Simulation summary

When As2S3 (amorphous) is measured, the optical gap is 2.35 eV.
Q: What does HSE06 give for trigonal arsenic trisulfide (As2S3) [P31m, #157]?
A: The computed bandgap energy is 2.06 eV.

Task: estimate the r2SCAN result for rhombohedral Mo2Mn4ZnAl [R-3m, #166].
Answer: average volume per atom 14.5 A^3/atom

Experiment gives Zr2CS (P63/mmc) a density of 6.2 g/cm³ (theoretical density from lattice parameters).
Task: estimate the r2SCAN result for Zr2CS MAX phase [P63/mmc].
Answer: density ρ 6.08 g/cm^3, cohesive energy 6.96 eV per atom and N(EF) 0.151 per eV per atom

Q: What does r2SCAN+U give for orthorhombic PbFeF7 [Cmcm, #63]?
A: The magnetic moment is 0.00 μB/atom.